Crystal, Case, Functional, Remark, Segregation energy from the same sort of site in bulk CuAl2 (negative if bound) (most stable site) [eV]
θ-CuAl2 (101)[010] STGB containing Cl substituted for Al, 1.08 solute atoms/nm², GGA-PBEsol, not checked against measurements; a lower structure of the clean boundary exists, -1.05